Computed values

amorphous In-Ga oxide (In:Ga = 1:5), H atom (nearest O at 0.982 and 2.42 Å; its O has Ga at 1.92 Å (which has 3 O), In at 2.13 Å (6 O)) at an O vacancy with one H 3.1 Å away (charge 0; as a hydroxyl; the missing O was bonded to 1 In and 2 Ga; the metals nearest to the vacant site are Ga at 1.5 Å, Ga at 1.5 Å, Ga at 3.0 Å, In at 3.0 Å and In at 3.4 Å) by HSE06 on r2SCAN geometries (remark: a learned potential made the glass; this form is never the stable one in HSE06) → s-channel spin population in the atom's projector augmented-wave sphere -0.005 electrons
zinc-blende gallium phosphide, vacancy–magnesium complex (Va_P–Mg_Ga), charge -1, spin 1/2, about Cs symmetry, nucleus: P with 4 Ga at 2.36 to 2.41 Å, 2.41 Å from the atom with the most spin by r2SCAN on HSE06 geometries (remark: the isotropic part lacks core polarization) → isotropic component of the phosphorus-31 hyperfine tensor 63.8 MHz, ³¹P anisotropic hyperfine coupling constant b (A∥ = a + 2b) 7.31 MHz
the reaction Rh(C2H4)2(acac)* → Rh(C2H4)(acac)* + C2H4* on Rh(211) precovered with 7.9 O per nm², 1.78 nm² cell, acac: acetylacetonate by rev-vdW-DF2 (remark: this method missed its lab check on clean surfaces' barriers; the surface itself rearranges; any barrier to entering the layer is left out; DFT didn't follow the whole path) → ETS relative to the gas-phase reactant -0.40 eV
cubic InAl₃P₄ (P-43m), platinum-for-aluminum substitution, an ordered alloy by r2SCAN (remark: this charge state isn't settled) → shortest Pt–P bond length, q = -1 2.35 Å, displacement of Pt from the lattice site in charge state -1 0.01 Å
amorphous Ga-Zn oxide (Ga:Zn = 1:5), O atom (bonded to 2 Ga and 2 Zn; 2.82 Å from the defect) at an O vacancy with one H 2.8 Å away (charge -1; as H on metal; the missing O was bonded to 1 Ga and 2 Zn; the metals nearest to the vacant site are Zn at 1.5 Å, Ga at 1.6 Å, Zn at 1.9 Å, Zn at 3.2 Å and Zn at 3.5 Å) by r2SCAN (remark: not checked against measurements; a learned potential made the glass; metals trap two of the electrons, and in HSE06 such forms are almost never as stable as charge +1; without the cell's charged background, about 0.2 eV higher per unit of positive charge; with the core hole its sign may differ) → initial-state O 1s core-level binding energy shift relative to the O average in the defect-free film 0.00 eV, change in the atom's initial-state O 1s binding energy on introducing the defect -0.04 eV
amorphous In-Ga-Zn oxide (In:Ga:Zn = 5:1:6), O atom (bonded to 4 Zn; 3.66 Å from the defect) at interstitial H (charge -1; as a hydroxyl; nearest metals Zn at 2.2 Å, Zn at 2.4 Å, In at 2.5 Å, Zn at 2.7 Å and In at 2.7 Å) by HSE06 on r2SCAN geometries (remark: such values missed their lab check; a learned potential made the glass; it may ionize in a larger cell; metals trap two of the electrons, and in HSE06 such forms are almost never as stable as charge +1) → nuclear quadrupole coupling constant C_Q of ¹⁷O 2.00 MHz
alpha-quartz silica (P3₂21), zirconium–nitrogen complex (Zr_Si–N_O), in its lowest form at each charge by DD-r2SCAN (remark: the supercell may bias an open shell's anisotropy; depends on the cell's size; not checked against measurements) → lowest of the three principal elastic dipole components, charge +2, Fermi level pinned to the VBM (positive = lattice dilation) -21.0 eV, P2 (principal elastic dipole components ordered P1 ≤ P2 ≤ P3, positive = expansive), q = +2, EF = E_VBM 3.7 eV, most positive principal value of the elastic dipole tensor for charge state +2, Fermi level pinned at the VBM (positive for an expansive defect) 16.3 eV
initially clean buckled-dimer Si(100)-p(2×2) with 10.2 Cl atoms added per nm², one impact of a neutral 25 eV Kr atom, incident along the normal, aimed at a point 0.1 Å from the highest Si atom, on a line that passes 1.85 Å from Cl 1.0 Å above the top and 0.10 Å from Si at the top, slab at 0 K, depths below the host's highest atom, negative above it by r2SCAN molecular dynamics (remark: one trajectory, not a mean) → ΔE_pot at 77.1 fs 13.86 eV, ΔE_pot at 119.1 fs 13.30 eV, ΔE_pot at 245.1 fs 14.13 eV, ΔE_pot at 371.1 fs 12.68 eV, ΔE_pot at 497.1 fs 10.11 eV, ΔE_pot at 623.1 fs 8.51 eV